First-principles data

1. YPTeSe3 [P-1, No. 2]: r²SCAN+rVV10 second-order elastic constant C45 0.6 GPa, second-order elastic constant C46 -2.9 GPa, second-order elastic constant C56 1.3 GPa
2. Ta2Pd9Ag [P4/mmm, No. 123]: r2SCAN second-order elastic constant C11 283 GPa, second-order elastic constant C12 156 GPa, second-order elastic constant C13 151 GPa, second-order elastic constant C33 268 GPa, second-order elastic constant C44 98.8 GPa, second-order elastic constant C66 112 GPa
3. Nb5Mn3 [P4/mmm, No. 123]: r2SCAN second-order elastic constant C11 374 GPa, second-order elastic constant C12 132 GPa, second-order elastic constant C13 147 GPa, second-order elastic constant C33 337 GPa, second-order elastic constant C44 73.2 GPa, second-order elastic constant C66 59.6 GPa
4. La4YSe5 [I4/m, No. 87]: r²SCAN+rVV10 second-order elastic constant C11 168 GPa, second-order elastic constant C12 45.8 GPa, second-order elastic constant C13 20.4 GPa, second-order elastic constant C33 190 GPa, second-order elastic constant C44 16.8 GPa, second-order elastic constant C66 41.4 GPa
5. Gd2ReO5 [P4/n, No. 85]: r2SCAN second-order elastic constant C11 265 GPa, second-order elastic constant C12 126 GPa, second-order elastic constant C13 87.7 GPa, second-order elastic constant C33 197 GPa, second-order elastic constant C44 66.6 GPa, second-order elastic constant C66 62.8 GPa
6. Cs5Hg19 [I4/m, No. 87]: r2SCAN second-order elastic constant C11 22.5 GPa, second-order elastic constant C12 14.0 GPa, second-order elastic constant C13 13.7 GPa, second-order elastic constant C33 22.2 GPa, second-order elastic constant C44 6.5 GPa, second-order elastic constant C66 4.0 GPa
7. Yb2(C2O4)(HPO3)2·4H2O [P-1, No. 2]: r2SCAN second-order elastic constant C24 6.9 GPa, second-order elastic constant C25 2.8 GPa, second-order elastic constant C26 -15.0 GPa, second-order elastic constant C34 6.6 GPa, second-order elastic constant C35 14.1 GPa, second-order elastic constant C36 -2.3 GPa
8. CdBeO2 [Pna21]: r2SCAN second-order elastic constant C11 202 GPa, second-order elastic constant C12 129 GPa, second-order elastic constant C13 87.2 GPa, second-order elastic constant C22 243 GPa, second-order elastic constant C23 131 GPa, second-order elastic constant C33 279 GPa
9. C12H8IN3 [P-1, No. 2]: r²SCAN+rVV10 second-order elastic constant C45 -1.1 GPa, second-order elastic constant C46 0.2 GPa, second-order elastic constant C56 0.8 GPa
10. AgMnZrS4 [Imma, No. 74]: r2SCAN second-order elastic constant C44 27.0 GPa, second-order elastic constant C55 27.5 GPa, second-order elastic constant C66 11.9 GPa
11. Ca2Pt2ZnSn3 [Cm, No. 8]: r2SCAN second-order elastic constant C11 107 GPa, second-order elastic constant C12 49.0 GPa, second-order elastic constant C13 36.8 GPa, second-order elastic constant C22 142 GPa, second-order elastic constant C23 83.1 GPa, second-order elastic constant C33 104 GPa
12. La12Ni6O25 [C222, No. 21]: r²SCAN+U second-order elastic constant C11 185 GPa, second-order elastic constant C12 109 GPa, second-order elastic constant C13 125 GPa, second-order elastic constant C22 242 GPa, second-order elastic constant C23 111 GPa, second-order elastic constant C33 213 GPa